Simulation summary

Q: What does LDA give for a nanosheet of zirconium disulfide?
A: The ionization energy is 6.4 eV.

Task: estimate the PBEsol+D3(BJ) result for a sheet of In3Se2S (remark: doubtful).
Answer: ionization energy 6.0 eV

Q: What does PBEsol give for a nanosheet of SnZnTe$_{2}$ (remark: doubtful)?
A: The ionization energy is 5.6 eV.

Task: estimate the HSEsol result for a nanosheet of Ti$_{3}$SnSe$_{8}$ (remark: doubtful: the run may have ended in a false, metastable or unconverged electronic or spin state).
Answer: ionization energy 5.7 eV

Task: estimate the HSE06@PBE result for a nanosheet of InGaSe$_{2}$ (remark: doubtful).
Answer: ionization energy 6.4 eV

Q: What does LDA give for a nanosheet of indium monotelluride?
A: The ionization energy is 5.2 eV.

Task: estimate the PBEsol result for a nanosheet of HfZrSe$_{4}$.
Answer: ionization energy 5.5 eV

Task: estimate the PBEsol result for a sheet of Hf2Sn2S3Se5.
Answer: ionization energy 6.0 eV

Task: estimate the HSE06 result for a nanosheet of CaCdCl$_{4}$.
Answer: ionization energy 9.0 eV

Q: What does LDA give for a nanosheet of BiSbSe$_{3}$ (remark: doubtful)?
A: The ionization energy is 5.7 eV.

Task: estimate the HSE06@PBE result for a nanosheet of SnSb$_{2}$Te$_{4}$ (under an in-plane biaxial strain of +3%).
Answer: ionization energy 5.2 eV

Task: estimate the HSE06 result for an ultrathin sheet of NbMo₂ReS₈ (+2% biaxial strain in its plane).
Answer: ionization energy 5.9 eV